{"compound": "HfSSe₃Sn", "space_group": "Pm", "method": "MS-B86bl", "remark": "doubtful: it includes the strain energy of another functional's geometry", "ΔEf [eV per atom]": -0.79}
{"compound": "SbSe₄Ti", "system": "neutral missing selenium atom (VSe) (next to 1 Sb and 2 Ti) in a sheet, 36-atom host supercell, chemical potentials taken from the elemental phases", "method": "DFT-PBEsol", "formation energy E_f [eV]": 0.58}
{"compound": "AuCu₂Pd₂", "space_group": "C2/m", "method": "DFT-PBEsol", "lowest optical-branch frequency at the BZ center (negative for an imaginary mode) [cm⁻¹]": 108.5}
{"compound": "Fe₂LaSi", "space_group": "R3m", "method": "DFT-r2SCAN", "density of electronic states g(E) within roughly 0.2 eV on either side of the Fermi level [states/eV per atom]": 0.689, "mean Fermi velocity ⟨vF⟩ [10⁵ m/s]": 2.482, "spin polarization near the Fermi level [%]": 20.81, "maximum local spin moment [Bohr magnetons]": 2.138}
{"compound": "FrCrSe2", "space_group": "R-3m", "system": "(11-20) surface, 3.9 Å film", "method": "DFT-HSE06", "net magnetic moment μ [μ_B/atom]": 0.75}
{"compound": "InSc₂Se₄Tl", "space_group": "P2/m", "method": "GW (G0W0 from r2SCAN)", "calculated band-gap energy [eV]": 0.81}
{"compound": "CaLa2P", "space_group": "R-3m", "system": "(11-20) surface, 4.0 Å film", "method": "DFT-PBEsol", "density of electronic states g(E) within roughly 0.2 eV on either side of the Fermi level [states/eV per atom]": 1.665}
{"compound": "Ag₂CoO₆TeZn", "space_group": "C2", "method": "r2SCAN+rVV10", "maximum local spin moment [Bohr magnetons]": 2.670}
{"compound": "AgO₄Ru", "space_group": "P-1", "system": "(010) surface plane, 4.8 Å thick", "method": "DFT-r2SCAN", "electron work function [eV]": 5.58}
{"compound": "Mg₈SiSn₃", "space_group": "Pm-3m", "method": "PET-OMat-S (machine-learned potential)", "volume [Å³ per atom]": 25.0}
{"compound": "As₇GaIn₆", "space_group": "Cm", "system": "phosphorus at the arsenic position (PAs) (site 3 of 7), 1 of 21 replaced", "method": "DFT (LDA)", "remark": "doubtful: it includes the strain energy of another functional's geometry", "substitution energy E_sub [eV]": -0.03}
{"compound": "PSr₂", "space_group": "Fd-3m", "system": "(001) surface plane, 12.5 Å thick", "method": "optB88-vdW", "density of electronic states g(E) within roughly 0.2 eV on either side of the Fermi level [states/eV per atom]": 0.450}
{"compound": "As₂Au₄CsRb", "space_group": "F222", "method": "r2SCAN+rVV10", "remark": "doubtful", "refractive index n (λ = 589 nm)": 3.074}
{"compound": "OSc₆Sn₂", "space_group": "P-3m1", "system": "(0001) surface plane, 15.3 Å thick", "method": "r2SCAN+D3(BJ)-ATM", "density of electronic states g(E) within roughly 0.2 eV on either side of the Fermi level [states/eV per atom]": 1.179}
{"compound": "Cu₂HgSe₃SnTe", "space_group": "Cm", "system": "neutral missing tin atom (VSn), 32-atom host supercell, chemical potentials taken from the elemental phases", "method": "PET-OMAD-S (machine-learned potential)", "formation energy E_f [eV]": 2.31}
{"compound": "Ba4Mg4Pb3Ge", "space_group": "I4mm", "method": "DFT-HSE06", "calculated band-gap energy [eV]": 0.00}
{"compound": "AsCoO₄", "space_group": "Imma", "system": "(110) surface plane, 6.0 Å thick", "method": "DFT-r2SCAN", "electron affinity [eV]": 5.04}
{"compound": "Al₂NbTa₂", "system": "thin film exposing the (100) face, film thickness ~14 Å, plane indexed on the ordered lattice, In replacing the outermost Al atoms", "method": "DFT-PBEsol", "density of electronic states g(E) within roughly 0.2 eV on either side of the Fermi level [states/eV per atom]": 0.575}
{"compound": "Hf₅S₃Se₇", "space_group": "P3m1", "system": "iodine at the sulfur position (IS) (site 1 of 3), 1 of 9 replaced", "method": "r2SCAN+D3(BJ)", "unit-cell parameter a [Å]": 3.711, "lattice parameter c [Å]": 30.90, "average nearest-neighbor distance at the 3-coordinate dopant site [Å]": 2.984, "change in cell volume per atom [%]": 1.609}
{"compound": "Al₄Ga₂PdY", "space_group": "P4/mmm", "system": "neutral aluminum-on-yttrium antisite (AlY), 32-site supercell", "method": "DFT-r2SCAN", "average outward displacement of the defect's nearest neighbors [Å]": -0.021, "maximum host-atom displacement [Å]": 0.050}
{"compound": "Al₂Ir₃Mn", "space_group": "P4/mmm", "system": "gallium at the aluminum position (GaAl), 1 of 8 replaced", "method": "PBEsol+DMFT", "max. long-lived d moment (PM state) [Bohr magnetons]": 3.780, "max. d-shell μ_inst [Bohr magnetons]": 3.911}
{"compound": "BaPb₂Te₃", "space_group": "C2/m", "method": "PET-MAD-S 1.6 (machine-learned potential)", "volume [Å³ per atom]": 37.7}
{"compound": "InSnBr3", "space_group": "R3c", "system": "(11-20) surface, 4.0 Å film", "method": "DFT-PBEsol", "surface energy [J/m2]": 0.12}
{"compound": "I₂MgS₂Sr₂", "space_group": "I4/mmm", "method": "N12", "volume [Å³ per atom]": 28.7}
{"compound": "Al₂HfSc₄", "space_group": "R-3m", "system": "(0001) surface plane, 7.3 Å thick", "method": "DFT-PBEsol", "calculated band-gap energy [eV]": 0.00}
{"compound": "NdNi₂P₂", "space_group": "I4/mmm", "system": "(100) surface plane, 3.9 Å thick", "method": "MS-PBEl", "electron work function [eV]": 3.41}
{"compound": "Ag₁₅BiIn₄", "space_group": "P4/mmm", "method": "DFT-r2SCAN", "unit-cell parameter a [Å]": 4.209, "lattice parameter c [Å]": 21.20}
{"compound": "InTe", "space_group": "C2/m", "system": "neutral missing tellurium atom (VTe) (site 2 of 3), 36-atom host supercell, In-rich regime", "method": "optB88-vdW", "remark": "doubtful: it includes the strain energy of another functional's geometry", "formation energy E_f [eV]": 1.04}
{"compound": "Li₂N₂Ti", "space_group": "P-3m1", "system": "(11-20) surface plane, 6.1 Å thick", "method": "DFT-r2SCAN", "surface energy [J/m2]": 1.51}
{"compound": "Sc4ZrRh5", "space_group": "P4/mmm", "method": "DFT-PBEsol", "volume [Å³ per atom]": 16.4}
{"compound": "Co₃Cr", "space_group": "Pm-3m", "method": "DFT-PBEsol", "ν_VRH": 0.172, "longitudinal sound speed in the polycrystalline material [km s⁻¹]": 6.719, "transverse wave speed cT in a polycrystalline solid [km s⁻¹]": 4.228, "ΘD (elastic) [K]": 638.8}
{"compound": "B3Si", "space_group": "Imma", "system": "Cr substituting for B (site 2 of 4), 1 in 24", "method": "DFT-HSE06", "remark": "doubtful: it includes the strain energy of another functional's geometry", "substitution energy E_sub [eV]": 4.07}